crystal  system  method  remark  infrared intensity per cell for polarization perpendicular to the surface [km/mol]
low-cristobalite SiO2(101) (single-silanol coverage: 4.9 nm⁻²)  band of the umbrella of CH3 bonded to Si (3 modes per cell) at the reacting site before the step O-SiMe3* + Si2Cl6 → O-Si(SiCl3)Cl2* + SiMe3Cl (earlier: SiMe3(NMe2) binds at O-H and loses NMe2 as HNMe2; SiCl3 = trichlorosilyl), 1.6 nm² cell  r2SCAN+rVV10  not checked against measurements  19